Computed values

Task: estimate the a mean-field microkinetic model on optB88-vdW//rev-vdW-DF2 (worse than guessing on published processes) result for thermal ALD of CoAl on Al/Co-terminated CoAl(110) from CoH(PF3)4, then AlCl3, then H2 (doses: 10 Pa for 2 s then 100 Pa for 10 s then 100 Pa for 10 s, with 5 s purges) (remark: this model missed its lab check; growth from the precursor alone may be false; no growth of CoAl, with solid AlF3 favoured; that may be false, as this functional puts deposition too far uphill; not yet steady).
Answer: net per-cycle Al growth at 100 °C -0.0077 atoms/nm² and net per-cycle Co growth at 100 °C 0.00 atoms/nm²